Computed values

Crystal & Space group & System & Functional & Result \\
\hline
Cu4Sn2BiSb & P-6m2, No. 187 & 2 + 2 superlattice & MGGAC & density of states within about 0.4 eV of the Fermi level 0.353 states/eV per atom \\
Ba2AgIrS4 & C2/m & 1 + 1 superlattice & HSE06 hybrid DFT & density of states within about 0.4 eV of the Fermi level 0.472 states/eV per atom \\
Co3Pt & I4/mmm, No. 139 & - & r2SCAN meta-GGA & density of states within about 0.4 eV of the Fermi level 0.855 states/eV per atom; spin polarisation near the Fermi level -71.56 %; largest spin moment on one atom 2.080 μB; orbital moment of the most magnetic element 0.078 μB \\
LaRhIn2 & Cmcm, No. 63 & - & SCAN+rVV10 & density of states within about 0.4 eV of the Fermi level 0.424 states/eV per atom \\
CrB-type YGe & Cmcm, No. 63 & - & r2SCAN+D3(BJ) & density of states within about 0.4 eV of the Fermi level 0.467 states/eV per atom \\
Ta2Zn3Pt3 & Pmc21, No. 26 & 2 + 2 superlattice & r2SCAN+SOC & density of states within about 0.4 eV of the Fermi level 0.500 states/eV per atom \\
TiW & Pm-3m, No. 221 & - & WC & density of states within about 0.4 eV of the Fermi level 1.487 states/eV per atom \\
YLuBiO2 & Cmmm, No. 65 & 1 + 1 superlattice & r2SCAN meta-GGA & density of states within about 0.4 eV of the Fermi level 0.112 states/eV per atom \\
ordered Mg0.5Cd0.5Te & P-6m2, No. 187 & 2 + 2 superlattice & DFT (PBEsol) & density of states within about 0.4 eV of the Fermi level 0.184 states/eV per atom \\
FeRuN4 & P21212, No. 18 & 2 + 2 superlattice & HSE06 hybrid DFT & density of states within about 0.4 eV of the Fermi level 0.175 states/eV per atom \\
HfNbCSe & P-6m2, No. 187 & - & mBEEF & density of states within about 0.4 eV of the Fermi level 0.325 states/eV per atom \\
Pd4TeS & P-6m2 & 1 + 1 superlattice & DFT-LDA & density of states within about 0.4 eV of the Fermi level 0.542 states/eV per atom \\
VCrPt2 & P4/mmm, No. 123 & 1 + 1 superlattice & PBEsol+SOC & density of states within about 0.4 eV of the Fermi level 1.051 states/eV per atom; largest spin moment on one atom 0.540 μB; largest orbital moment on one atom, in size 0.007 μB \\
TaPd & P4/nmm, No. 129 & - & revTPSS & density of states within about 0.4 eV of the Fermi level 0.600 states/eV per atom \\
Pt4CoNi & P4/nmm, No. 129 & - & DFT (PBEsol) & density of states within about 0.4 eV of the Fermi level 1.218 states/eV per atom; spin polarisation near the Fermi level -35.35 %; largest spin moment on one atom 2.010 μB \\
HfTiGe4 & Amm2 & - & rMS-RPBEl & density of states within about 0.4 eV of the Fermi level 0.347 states/eV per atom \\